Calculated properties

r2SCAN meta-GGA run on Ba3IrO5 (space group P4/mmm) (remark: the magnetic order is undecided) finished: net moment = 0.10 μB per atom
r2SCAN+rVV10 run on BeCu2GeTe4 (space group I-4) finished: net moment = 0.00 μB per atom
r2SCAN+rVV10 run on cubic GeTe (space group Fm-3m) finished: net moment = 0.00 μB per atom
HSE06 hybrid DFT run on AsCa2O12W2Y (space group I4_1/a) finished: net moment = 0.00 μB per atom
r2SCAN meta-GGA run on AsLiRh2 (space group Fm-3m) finished: net moment = 0.00 μB per atom
r2SCAN+rVV10 run on Bi2Ca2Mg (space group Cmc2_1) finished: net moment = 0.00 μB per atom
r2SCAN+rVV10 run on inverse perovskite Ba3GeO (space group Pnma) finished: net moment = 0.00 μB per atom
r2SCAN meta-GGA run on GePd4 (space group P-1) finished: net moment = 0.00 μB per atom